First-principles data

| formula | system | method | remark | vacancy-mechanism activation energy referenced to Pd self-diffusion, ΔEm − Eb with Eb positive for attraction [eV] |
|---|---|---|---|---|
| Mg on Pd's site in amorphous Pd80Si20 | mean over sites | RPBE on r²SCAN geometries | the same calculation in r2SCAN missed its lab check; a learned potential made the glass; some hops differ from the host atom's; only 1 site gave a value; sites were chosen for an easy hop of the host's atom | -0.16 |